Ta2 V1 W5 (I4/mmm) | r2SCAN | bulk modulus: 274 GPa
Bi1 Rb2 S4 Y1 (P2/m) | r2SCAN+rVV10 | bulk modulus: 47 GPa
Al1 La1 O6 W1 (P312) | r2SCAN | bulk modulus: 153 GPa
Ni5 Pt7 (Pmm2) | r2SCAN | bulk modulus: 226 GPa
Ge3 La2 Zn6 (P-62m) | r2SCAN | bulk modulus: 82 GPa
CoNi2Ga6 (P-3m1) | r2SCAN | bulk modulus: 122 GPa
Y2Ir5B4 (Fmmm) | r2SCAN | bulk modulus: 232 GPa
I1 Se8 Ta2 (I422) | r2SCAN+rVV10 | bulk modulus: 28 GPa